DFT results

mTASK gives trigonal Bi2UO6 (space group P-3m1) (+1% biaxial strain in the (0001) plane) a hole mass (harmonic mean over directions) of 1.468 m_e.